DFT results

We ran HSE06 on r2SCAN geometries on an O atom (bonded to 1 In, 1 Ga and 2 Zn; 1.76 Å from the defect) at an O vacancy (charge +2; the missing O was bonded to 1 In, 1 Ga and 1 Zn; nearest metals Zn at 1.7 Å, In at 2.1 Å, Ga at 2.9 Å, Zn at 3.2 Å and Zn at 3.5 Å) in amorphous InGaZnO4 (cooled at 270 K/ps) (remark: such values missed their lab check; a learned potential made the glass; includes a lasting rearrangement of the glass) and found that its ¹⁷O quadrupolar coupling constant C_Q is 2.54 MHz.